First-principles data

r²SCAN predicts that O on S's site next to interstitial H in 2H-MoS2 in P63/mmc (2H polytype, at the measured lattice, charge 0, Cs symmetry, atom: the defect's O, with 1 H and 3 Mo as neighbours) has a highest single-atom vibrational wavenumber with all other atoms frozen of 953 1/cm, an Einstein-oscillator wavenumber ν̃_E for one atom vibrating along its second-stiffest axis in an otherwise rigid lattice of 458 1/cm and a lowest principal Einstein frequency of the atom with the rest of the lattice held fixed of 382 1/cm.

r²SCAN gives the P_Si–Al_Si pair in 4H-silicon carbide in P63mc, No. 186 (4H polytype, charge 0, C1 symmetry, atom: the defect's P, with 4 C as neighbours) a highest single-atom vibrational wavenumber with all other atoms frozen of 540 1/cm, an Einstein-oscillator wavenumber ν̃_E for one atom vibrating along its second-stiffest axis in an otherwise rigid lattice of 511 1/cm and a lowest principal Einstein frequency of the atom with the rest of the lattice held fixed of 505 1/cm.